Computed values

crystal; space group; case; functional; result
Cr6PdGa; Pm-3; -; AM05; density of states within about 0.2 eV of the Fermi level 0.947 states/eV per atom
Ta₂Co₆B; Fm3̄m; ferromagnetically ordered; WC; density of states within about 0.2 eV of the Fermi level 0.745 states/eV per atom
Ir₂Ga₂Sn; P3̄m1; -; SG4; density of states within about 0.2 eV of the Fermi level 0.522 states/eV per atom
Ni₃Cu₅; P4mm; ε_[110] = +1%, uniaxial; r2SCAN; "density of states within about 0.2 eV of the Fermi level 0.842 states/eV per atom; energy relative to the unstrained cell 0.631 meV/atom; uniaxial stress, positive in tension 1.763 GPa"